Calculated properties

* MgScNi (#107): r2SCAN+rVV10 in-plane ρλ product 14.40 10⁻¹⁶ Ω m², c-axis resistivity–mean free path product 9.940 10⁻¹⁶ Ω m²
* antiperovskite Sc₃InN: GGA-PBEsol electronic density of states near the Fermi level (within about 0.4 eV) 0.458 states/eV per atom, GH 89.56 GPa, Young's modulus (Voigt–Reuss–Hill average) 213.4 GPa, elastic tensor component C11 234.9 GPa, elastic tensor component C12 55.43 GPa, elastic tensor component C44 89.44 GPa